DFT results

decomposition of surface-bound SiH2Br to surface-bound SiHBr and hydrogen adatom on Mo(321) | optB88-vdW//rev-vdW-DF2 (remark: the same calculation in rev-vdW-DF2 missed its lab check; the saddle has no imaginary mode on a rigid slab) | activation energy from the adsorbed reactant 0.00 eV